{"formula": "α-P3N5", "sg": "C2/c, #15", "case": "(110)-oriented surface, outermost layer a half layer of P2N4, subsurface P", "xc": "r²SCAN", "γ_surf [J m⁻²]": 1.41}
{"formula": "BiInTe2", "sg": "R-3m, #166", "case": "(10-11)-oriented surface, outermost layer a half layer of In, subsurface Te", "xc": "r2SCAN+rVV10", "γ_surf [J m⁻²]": 0.44}
{"formula": "CsCl-type ScAg", "case": "(110)-oriented surface, outermost layer ScAg, subsurface ScAg", "xc": "r²SCAN", "γ_surf [J m⁻²]": 1.26}
{"formula": "HoSe2", "sg": "P4/nmm, #129", "case": "(100)-oriented surface, outermost layer HoSe2, subsurface HoSe2", "xc": "r²SCAN", "γ_surf [J m⁻²]": 0.70}
{"formula": "AgBO2", "sg": "Cc", "case": "(010) surface, ending in Ag over O", "xc": "r²SCAN", "γ_surf [J m⁻²]": 0.59}
{"formula": "WC-type ZrTe", "case": "(11-20)-oriented surface, outermost layer a half layer of ZrTe, subsurface ZrTe", "xc": "r²SCAN", "γ_surf [J m⁻²]": 1.20}
{"formula": "BaNi2Si2", "sg": "Cmcm", "case": "(001) surface, ending in half a plane of Ba over Si", "xc": "r²SCAN", "γ_surf [J m⁻²]": 0.85}
{"formula": "YCuS2", "sg": "Pnma", "case": "(100) surface, ending in S over Y", "xc": "r²SCAN", "γ_surf [J m⁻²]": 0.62}
{"formula": "pyrite-type GeN2", "case": "(110)-oriented surface, outermost layer N, subsurface Ge2N2", "xc": "r²SCAN", "γ_surf [J m⁻²]": 2.74}
{"formula": "Sr2Cu2CoO2Se2", "sg": "I4/mmm, #139", "case": "(001)-oriented surface, outermost layer a half layer of Cu, subsurface Se", "xc": "r²SCAN", "γ_surf [J m⁻²]": 0.80}
{"formula": "Y5Mg4Pd", "sg": "P4/mmm, #123", "case": "(101)-oriented surface, outermost layer YMg, subsurface YMg and YPd", "xc": "r²SCAN", "γ_surf [J m⁻²]": 1.11}
{"formula": "ScTaN2", "sg": "P63/mmc", "case": "(10-10) surface, ending in Ta (out of TaN2) over 2 N (out of TaN2) and 2 Sc", "xc": "r²SCAN", "γ_surf [J m⁻²]": 2.42}
{"formula": "Ba2CrO4", "sg": "Pnma", "case": "(001) surface, ending in Ba over 2 O", "xc": "r2SCAN+U", "γ_surf [J m⁻²]": 0.60}
{"formula": "Ti3SiC", "sg": "Cmcm", "case": "(010) surface, ending in half a plane of Si over 2 Ti", "xc": "r²SCAN", "γ_surf [J m⁻²]": 2.29}
{"formula": "YTe3", "sg": "Cmcm", "case": "(010) surface, ending in 2 Te over Y", "xc": "r2SCAN+rVV10", "γ_surf [J m⁻²]": 0.19}
{"formula": "ScRhGa2", "sg": "Cmcm, #63", "case": "(021)-oriented surface, outermost layer Sc, subsurface Ga", "xc": "r²SCAN", "γ_surf [J m⁻²]": 1.50}